First-principles data

Q: What does hybrid DFT (HSE06) give for the (11-20) facet of AuInPd2Sc4 in R-3m (4.7 Å thin film) (remark: doubtful: it includes the strain energy of another functional's geometry)?
A: The surface energy is 1.14 J/m2.

Task: estimate the PET-MAD-S 1.6 (machine-learned potential) result for the (110) surface of SrCaAg in C2/m (12.1 Å film).
Answer: surface energy 0.66 J/m2

Q: What does SevenNet-0 (machine-learned potential) give for the (101) facet of AgCa4Pd in P4/mcc (9.5 Å thin film)?
A: The surface energy is 0.35 J/m2.

Task: estimate the vdW-DF-C09 result for the (10-10) facet of Ni2Rh7 in P-31m (7.9 Å thin film) (remark: doubtful: it includes the strain energy of another functional's geometry).
Answer: surface energy 2.96 J/m2

Task: estimate the MS1 result for the (100) facet of Br2Cl4Fr2Po in I4/mmm (7.7 Å thin film) (remark: doubtful: it includes the strain energy of another functional's geometry).
Answer: surface energy 0.07 J/m2

Task: estimate the hybrid DFT (HSE06) result for the (010) facet of Li2O3Pb in C2/c (4.6 Å thin film).
Answer: surface energy 1.49 J/m2

Task: estimate the r2SCAN+D3(BJ) result for the (010) facet of β-CO2Rb (5.6 Å thin film).
Answer: surface energy 1.57 J/m2

Task: estimate the DFT (r2SCAN) result for the (100) surface of YPd2Sn2 in P4/nmm (6.6 Å film).
Answer: surface energy 1.06 J/m2

Task: estimate the rev-vdW-DF2 result for the (111) surface of Ti6Al2C in Fm-3m (18.9 Å film) (remark: doubtful: it includes the strain energy of another functional's geometry).
Answer: surface energy 2.10 J/m2

Task: estimate the SCAN+rVV10 result for the (001) facet of Mo8Ta3W in Immm (9.5 Å thin film) (remark: doubtful: it includes the strain energy of another functional's geometry).
Answer: surface energy 3.91 J/m2

Task: estimate the SOGGA result for the (110) facet of orthorhombic IrSi (7.0 Å thin film) (remark: doubtful: it includes the strain energy of another functional's geometry).
Answer: surface energy 2.49 J/m2

Task: estimate the DFT-PBEsol result for the (010) facet of AgPtY in Cmcm (4.8 Å thin film).
Answer: surface energy 1.58 J/m2

Q: What does PET-MAD-S 1.6 (machine-learned potential) give for the (110) facet of CaO6Ra2Se in Fm-3m (5.9 Å thin film)?
A: The surface energy is 1.37 J/m2.

Task: estimate the PET-OMat-S (machine-learned potential) result for the (100) facet of NiO3Se in Pnma (8.8 Å thin film) (remark: not the ground state).
Answer: surface energy 0.56 J/m2

Task: estimate the HISS result for the (001) facet of O4SbV in P21/c (7.7 Å thin film) (remark: not the ground state; doubtful: it includes the strain energy of another functional's geometry).
Answer: surface energy 2.08 J/m2

Q: What does hybrid DFT (HSE06) give for the (11-20) facet of F3Na in R-3m (3.7 Å thin film)?
A: The surface energy is 0.20 J/m2.

Q: What does DFT-PBEsol give for the (001) facet of Nb4S2Se2Ta in C2/m (6.9 Å thin film)?
A: The surface energy is 0.93 J/m2.

Q: What does SCAN+rVV10 give for the (11-20) facet of Ge3SeSn2Te4 in R3m (6.5 Å thin film) (remark: doubtful: it includes the strain energy of another functional's geometry)?
A: The surface energy is 0.49 J/m2.

Q: What does DFT-PBEsol give for the (010) facet of CsO3V in Pbcm (18.2 Å thin film)?
A: The surface energy is 0.16 J/m2.

Q: What does r2SCAN+D3(BJ)-ATM give for the (100) surface of MgZrRh in P4/nmm (13.0 Å film)?
A: The surface energy is 2.09 J/m2.

Q: What does DFT-PBEsol give for the (010) facet of Ag3BiCd2O6 in C2/m (15.2 Å thin film)?
A: The surface energy is 0.55 J/m2.

Q: What does PET-OMat-S (machine-learned potential) give for the (010) facet of AsCdCs2H in P21/m (6.7 Å thin film)?
A: The surface energy is 0.27 J/m2.

Task: estimate the HSE03 result for the (100) facet of NbRu3 in I4/mmm (3.8 Å thin film) (remark: doubtful: it includes the strain energy of another functional's geometry).
Answer: surface energy 2.81 J/m2

Task: estimate the SevenNet-0 (machine-learned potential) result for the (10-10) facet of Ga2PdSr in R-3m (9.9 Å thin film).
Answer: surface energy 0.81 J/m2

Q: What does PET-OMat-S (machine-learned potential) give for the (001) surface of AgAs2 in P21/c (3.9 Å film)?
A: The surface energy is 0.45 J/m2.

Q: What does DFT (r2SCAN) give for the (001) surface of Pt2GaSi in P21/m (6.2 Å film)?
A: The surface energy is 1.34 J/m2.

Q: What does hybrid DFT (HSE06) give for the (11-20) surface of KN3 in R-3m (4.1 Å film)?
A: The surface energy is 0.14 J/m2.

Q: What does DFT-PBEsol give for the (001) facet of D011 Al3Ni (4.8 Å thin film)?
A: The surface energy is 1.32 J/m2.

Q: What does DFT-PBEsol give for the (11-20) facet of Au2Ge2MgSr in P-3m1 (8.9 Å thin film)?
A: The surface energy is 0.92 J/m2.

Q: What does r2SCAN+rVV10 give for the (11-20) surface of In4AlN2As3 in R3m (5.9 Å film)?
A: The surface energy is 0.72 J/m2.

Task: estimate the DFT-PBEsol result for the (110) facet of CrIr5 in Amm2 (3.4 Å thin film).
Answer: surface energy 3.25 J/m2

Task: estimate the hybrid DFT (HSE06) result for the (100) facet of AgAuHf in P4/nmm (8.6 Å thin film) (remark: doubtful: it includes the strain energy of another functional's geometry).
Answer: surface energy 1.59 J/m2